GGA-PBEsol run on Sc6GeSe5 (C2/m, #12) finished: shear modulus = 49 GPa, Young's modulus = 125 GPa
r²SCAN run on PbRhMg5 (P4/mmm, #123) finished: shear modulus = 32 GPa, Young's modulus = 79 GPa
r²SCAN+rVV10 run on Zn2Hg2TeSe3 (C2, #5) finished: shear modulus = 20 GPa, Young's modulus = 53 GPa
r²SCAN run on BaGeS3 (P21/c, #14) finished: shear modulus = 15 GPa, Young's modulus = 39 GPa
r²SCAN run on Nb6Li3O11 (P-3m1, #164) finished: shear modulus = 66 GPa, Young's modulus = 168 GPa
r²SCAN run on ZnNiZr4 (P4/mmm, #123) finished: shear modulus = 46 GPa, Young's modulus = 122 GPa
r²SCAN run on potassium plumbate (Cmc21, #36) finished: shear modulus = 19 GPa, Young's modulus = 50 GPa
r²SCAN run on CoGeSi (F-43m, #216) finished: shear modulus = 58 GPa, Young's modulus = 156 GPa
r²SCAN run on TlRh3Ba3 (Cmcm, #63) finished: shear modulus = 17 GPa, Young's modulus = 46 GPa
r²SCAN run on Ho3PS2 (Immm, #71) finished: shear modulus = 63 GPa, Young's modulus = 156 GPa
r²SCAN+rVV10 run on HfSeS (P3m1) finished: shear modulus = 26 GPa, Young's modulus = 63 GPa
r²SCAN run on Ni3ZrGe2 (Pnma, #62) finished: shear modulus = 52 GPa, Young's modulus = 140 GPa